DFT results

When the (110) face of ZrTiMoPd [No. 216] (4.5-Å-thick slab) is calculated with HSE06 hybrid DFT (remark: doubtful: it includes the strain energy of another functional's geometry), the surface energy is 1.96 J/m2.
We ran BLYP on the (100) face of Zr₂N₂O [No. 12] (15.6-Å-thick slab) (remark: doubtful: it includes the strain energy of another functional's geometry) and found that its surface energy is 1.23 J/m2.
When the (11-20) surface of Li2ZrF6 [P-31m] (7.5 Å film) is calculated with r2SCAN meta-GGA, the surface energy is 1.00 J/m2.
We ran HISS on the (101̄0) face of LISe [No. 166] (11.2-Å-thick slab) (remark: doubtful: it includes the strain energy of another functional's geometry) and found that its surface energy is 0.91 J/m2.
When the (100) face of ordered Cs₀.₅Rb₀.₅HCl₂ [No. 97] (14.3-Å-thick slab) is calculated with HISS+SOC (remark: doubtful: it includes the strain energy of another functional's geometry), the surface energy is 0.05 J/m2.
When the (112̄0) face of K₂AgCoH₆ [No. 164] (11.2-Å-thick slab) is calculated with BLYP (remark: doubtful: it includes the strain energy of another functional's geometry), the surface energy is 0.25 J/m2.
When the (101̄0) face of Ca₃ZnAl₃Ge₂ [No. 189] (6.0-Å-thick slab) is calculated with HISS (remark: doubtful: it includes the strain energy of another functional's geometry), the surface energy is 1.08 J/m2.
When the (110) face of CoNi₃ [No. 123] (5.2-Å-thick slab) is calculated with r2SCAN meta-GGA (remark: doubtful: it includes the strain energy of another functional's geometry), the surface energy is 2.54 J/m2.
We ran r2SCAN meta-GGA on the (100) face of LiAg₃Cl₄ [No. 121] (14.5-Å-thick slab) and found that its surface energy is 0.31 J/m2.
We ran r2SCAN meta-GGA on the (110) face of La₂Ni₂Au [No. 65] (11.3-Å-thick slab) and found that its surface energy is 1.18 J/m2.
When the (110) face of RuCoNi [No. 107] (10.8-Å-thick slab) is calculated with r2SCAN+rVV10 (remark: doubtful: it includes the strain energy of another functional's geometry), the surface energy is 2.76 J/m2.
We ran HISS on the (112̄0) face of CsCaSbBr₆ [No. 149] (14.7-Å-thick slab) (remark: doubtful: it includes the strain energy of another functional's geometry) and found that its surface energy is 0.13 J/m2.
When the (100) surface of CeAgAs2 [P4/nmm] (4.0 Å film) is calculated with PBEsol+SOC, the surface energy is 1.17 J/m2.
When the (110) face of Mg₄Ag₅Bi [No. 123] (7.1-Å-thick slab) is calculated with DFT-LDA (remark: doubtful: it includes the strain energy of another functional's geometry), the surface energy is 1.00 J/m2.
When the (101̄0) face of Ca₂RuGa₃ [No. 194] (14.2-Å-thick slab) is calculated with MS-B86bl (remark: doubtful: it includes the strain energy of another functional's geometry), the surface energy is 0.80 J/m2.
We ran SCAN+rVV10 on the (110) surface of Ca2YZn3 [P4/mmm] (10.1 Å film) (remark: doubtful: it includes the strain energy of another functional's geometry) and found that its surface energy is 0.97 J/m2.
We ran DFT (PBEsol) on the (001) surface of MgAgF4 [P21/c] (10.8 Å film) and found that its surface energy is 0.50 J/m2.
When the (010) face of SrYAgSTe₂ [No. 63] (7.1-Å-thick slab) is calculated with DFT (PBEsol), the surface energy is 0.56 J/m2.
When the (110) face of Ag₅Cu₄ [No. 139] (8.0-Å-thick slab) is calculated with DFT (PBEsol), the surface energy is 1.31 J/m2.
We ran r2SCAN+SOC on the (110) face of full-Heusler TiRu₂Ge (8.5-Å-thick slab) and found that its surface energy is 2.41 J/m2.
We ran HSE06 hybrid DFT on the (010) face of FeCr₂Se₄ [No. 12] (9.0-Å-thick slab) (remark: doubtful: it includes the strain energy of another functional's geometry) and found that its surface energy is 0.75 J/m2.
We ran MACE-MPA-0 (machine-learned potential) on the (100) face of CaFePN [No. 129] (7.3-Å-thick slab) and found that its surface energy is 1.58 J/m2.
We ran PET-MAD-S 1.6+D3(BJ) (machine-learned potential) on the (010) face of ordered Cd₀.₂₅Zn₀.₇₅S₀.₇₅Te₀.₂₅ [No. 8] (7.9-Å-thick slab) and found that its surface energy is 0.37 J/m2.
When the (0001) face of RhCo₃ [No. 194] (8.1-Å-thick slab) is calculated with HSE06 hybrid DFT (remark: doubtful: it includes the strain energy of another functional's geometry), the surface energy is 1.02 J/m2.
When the (100) surface of HgZnSeTe [Pmn21] (8.5 Å film) is calculated with DFT (PBEsol), the surface energy is 0.21 J/m2.
We ran PET-OMat-S (machine-learned potential) on the (001) face of ordered Ta₀.₈Nb₀.₂ [No. 87] (11.5-Å-thick slab) and found that its surface energy is 2.44 J/m2.
We ran DFT (PBEsol) on the (001) face of Ag₃Te₂ [No. 113] (20.5-Å-thick slab) and found that its surface energy is 0.30 J/m2.
When the (101̄0) face of Hf₆AgSb₂ [No. 189] (6.7-Å-thick slab) is calculated with HSE12s (remark: doubtful: it includes the strain energy of another functional's geometry), the surface energy is 1.80 J/m2.
When the (001) face of LaAgZn₂ [No. 62] (15.3-Å-thick slab) is calculated with HSE06 hybrid DFT (remark: doubtful: it includes the strain energy of another functional's geometry), the surface energy is 0.88 J/m2.
When the (010) face of ordered Pb₂CdS₁.₅Se₁.₅ [No. 12] (6.2-Å-thick slab) is calculated with r2SCAN meta-GGA, the surface energy is 0.56 J/m2.
When the (010) surface of Mn6Co5Ga [Cmmm] (18.1 Å film) is calculated with DFT (PBEsol), the surface energy is 2.75 J/m2.
When the (110) surface of Zr6C5 [C2/m] (4.7 Å film) is calculated with r2SCAN meta-GGA, the surface energy is 2.61 J/m2.